Calculated properties

Crystal	Case	Functional	Remark	Result
bare WC(0001), W-terminated	reaction MoCl5 → MoCl4* + Cl* at a full inhibitor layer of (dimethylamino)trimethylsilane (bound by SiMe3(NMe2) → SiC4H12N* + CH3*; 1.1 per nm²), 0.88 nm² cell, gas at 10 Pa	transition-state theory on rev-vdW-DF2//r2SCAN+rVV10	not checked against measurements; an upper limit; with estimated vibrations	log10 of the fraction of impinging molecules that react at 400 °C 0.0
amorphous HfO2 with 6.7×10¹⁴ OH/cm²	reaction O-[C4H12NSi]* + Hf(NO3)4 → O-Hf(NO3)3* + [C4H12NSi]NO3 at a full inhibitor layer of bis(dimethylamino)dimethylsilane (bound by SiMe2(NMe2)2 + H* → SiC4H12N* + C2H7N; 1.7 per nm²), 1.19 nm² cell, gas at 10 Pa	transition-state theory on HSE06-D3(BJ)//r2SCAN+rVV10	not checked against measurements; an unconfirmed saddle; one patch of a glass that a learned potential made; with estimated vibrations	log10 of the site-normalized net reaction rate in s⁻¹ at 150 °C, with competing channels neglected -23.1; log10 of the site-normalized net reaction rate in s⁻¹ at 250 °C, with competing channels neglected -19.4; log10 of the site-normalized net reaction rate in s⁻¹ at 350 °C, with competing channels neglected -16.9
Co (0001), bare	reaction Hf(NMe2)4 → C8H23HfN4* + H* (by C-H scission; Hf(NMe2)4 = tetrakis(dimethylamido)hafnium) at a full inhibitor layer of butanal (bound by butanal → C4H7O* + ½ H2; 6.1 per nm²), 1.47 nm² cell, gas at 10 Pa	transition-state theory on r2SCAN+rVV10	not checked against measurements; a structure isn't fully relaxed; from a constrained structure, not a true saddle; the final products' energy is unknown; the inhibitors move aside, over an unknown barrier; with estimated vibrations	log10 of the site-normalized net reaction rate in s⁻¹ at 150 °C, with competing channels neglected -64.1; log10 of the site-normalized net reaction rate in s⁻¹ at 250 °C, with competing channels neglected -52.9; log10 of the site-normalized net reaction rate in s⁻¹ at 350 °C, with competing channels neglected -45.2
W (110), bare	reaction Hf(MeCp)2Me(OMe) → C14H19HfO* + H* (by C-H scission; Hf(MeCp)2Me(OMe) = methoxo(methyl)bis(methylcyclopentadienyl)hafnium) at a full inhibitor layer of aniline (bound by aniline → C6H6N* + ½ H2; 2.7 per nm²), 1.48 nm² cell	optB88-vdW//r2SCAN+rVV10	not checked against measurements	ΔE‡ relative to the separated reactants -0.01 eV; barrier height measured from the adsorbed state 1.17 eV; change in transition-state energy on inhibition, inhibited minus uninhibited, most favourable site on each surface 2.22 eV; E(adsorbed products) − E(separated reactants) -0.91 eV
bare RuO2(110)	HfCl4 adsorbed on a full inhibitor layer of aniline (bound by aniline → C6H6N* + H*; 1.7 per nm²), less one molecule per cell,, 1.18 nm² cell	transition-state theory on r2SCAN+rVV10	not checked against measurements; r2SCAN+rVV10's magnetism here may be an artefact; with estimated vibrations	activation energy for molecular desorption from the Arrhenius equation at 250 °C 3.33 eV; log10 of the pre-exponential for desorption of the adsorbed molecule without reaction, in s⁻¹, at 250 °C 18.3; log10 of the rate coefficient for molecular desorption in s⁻¹ at 150 °C -21.4; log10 of the rate coefficient for molecular desorption in s⁻¹ at 250 °C -13.8; log10 of the rate coefficient for molecular desorption in s⁻¹ at 350 °C -8.7
native oxide of molybdenum, modeled as amorphous MoO3 with 4.1 OH per nm²	reaction Ru(tmm)(CO)3 → Ru(tmm)(CO)2* + CO (Ru(tmm)(CO)3 = tricarbonyl(trimethylenemethane)ruthenium) at a full inhibitor layer of butanethiol (bound by BuSH + OH* → C4H9S* + H2O; 4.1 per nm²), 1.46 nm² cell	r2SCAN+rVV10	an unconfirmed saddle; one patch of a glass that a learned potential made	reacting Ru-O distance at the transition state 2.70 angstrom; reacting Ru-C distance at the transition state 2.91 angstrom
amorphous SiO2 with 4.1×10¹⁴ OH/cm²	dicarbonyl(cyclopentadienyl)cobalt adsorbed on a full inhibitor layer of acetic acid (bound by AcOH + OH* → C2H3O2* + H2O; 3.4 per nm²), less one molecule per cell,, 1.45 nm² cell	transition-state theory on r2SCAN+rVV10	not checked against measurements; one patch of a glass that a learned potential made; the slab has a lower form; with estimated vibrations	activation energy for molecular desorption from the Arrhenius equation at 250 °C 0.58 eV; log10 of the pre-exponential for desorption of the adsorbed molecule without reaction, in s⁻¹, at 250 °C 17.2; log10 of the rate coefficient for molecular desorption in s⁻¹ at 150 °C 10.3; log10 of the rate coefficient for molecular desorption in s⁻¹ at 250 °C 11.6; log10 of the rate coefficient for molecular desorption in s⁻¹ at 350 °C 12.5
bare (100) face of TiN	MoCl5 adsorbed on a full inhibitor layer of p-toluidine (bound by toluidine → C7H8N* + ½ H2; 5.6 per nm²), less one molecule per cell,, 1.78 nm² cell, gas at 10 Pa	transition-state theory on optB88-vdW//r2SCAN+rVV10	not checked against measurements; each molecule is taken to wait as the bound ion; the adsorbed precursor is ionized, so this holds only at about one per cell; with estimated vibrations	log10(equilibrium coverage) of the molecularly adsorbed species at 400 °C, as a fraction of sites and with reactions neglected -3.7
Ru (0001), bare	bis(ethylcyclopentadienyl)ruthenium adsorbed on a full inhibitor layer of octylphosphonic acid (bound by OctPO3H2 → PC8H18O3* + ½ H2; 5.7 per nm²), less one molecule per cell,, 1.57 nm² cell, gas at 10 Pa	transition-state theory on optB88-vdW//r2SCAN+rVV10	not checked against measurements; the reference layer relaxed to a lower form; with estimated vibrations	log10(equilibrium coverage) of the molecularly adsorbed species at 250 °C, as a fraction of sites and with reactions neglected -6.1
Pt (111), bare	H2O adsorbed on a full inhibitor layer of pyridine (bound by pyridine → C5H4N* + ½ H2; 4.2 per nm²), 1.67 nm² cell	r2SCAN+rVV10	-	shortest H–C distance between the molecule and the surface (H in the molecule, C in the surface) 2.27 angstrom; net Bader charge on the adsorbed molecule -0.04 e
Cu (100), bare	reaction MoCl5 → MoCl4* + Cl* at a full inhibitor layer of butanethiol (bound by BuSH → C4H9S* + ½ H2; 5.9 per nm²), 1.01 nm² cell	r2SCAN+rVV10	not checked against measurements; an unconfirmed saddle; the adsorbed precursor is ionized, so this holds only at about one per cell	barrier height measured from the adsorbed state 1.97 eV
amorphous Si3N4 with 4.3 NH2 and 4.3 NH per nm²	reaction N-H* + Ru(EtCp)2 → N-Ru(EtCp)* + EtCpH (Ru(EtCp)2 = bis(ethylcyclopentadienyl)ruthenium) at a full inhibitor layer of 1,2-ethanedithiol (bound by ethanedithiol + NH2* → C2H5S2* + NH3; 3.4 per nm²), 1.16 nm² cell	rev-vdW-DF2//r2SCAN+rVV10	not checked against measurements; its edge-sharing tetrahedra may be unusually reactive; one patch of a glass that a learned potential made; the reference layer relaxed to a lower form; the slab has a lower form	E(adsorbed products) − E(separated reactants) 2.07 eV